With PBEsol, we obtain for In2Al2GaAs5 in C2 a formation enthalpy of -0.31 eV/atom.
With PBE, we obtain for a (1 1 0) slab of clausthalite (PbSe) (17.6 Å thick) an E_vac − E_VBM of 4.66 eV.
Calculations on a neutral cadmium antisite on the nickel site (CdNi) in CdNiO2 in R-3m (28-atom simulation cell) with PBE yield a total spin magnetic moment of the cell of 11.99 Bohr magnetons and a maximum site-projected spin moment of 1.531 Bohr magnetons.
Calculations on a (0 0 1) slab of Pd2Ga in Pnma (7.8 Å thick) with PBEsol yield an electron work function of 4.60 eV.
Calculations on a (0 0 1) slab of CoPdSi2 in P2_1 (13.8 Å thick) with LDA yield an electron work function of 4.98 eV.
Calculations on In2Ga4P2SbAs3 in P1 with PBEsol yield a formation enthalpy of -0.25 eV/atom.
With PBE, we obtain for copper incorporated on the iridium sublattice (CuIr) in Ir2AlSi2 in P-3m1 (25% Cu-doped) a density of states N(E) averaged over approximately EF ± 0.4 eV of 0.291 states/eV per atom.
With PBE+rVV10L, we obtain for a (0 0 1) slab of B1 LuN (7.1 Å thick) an EA of 3.00 eV.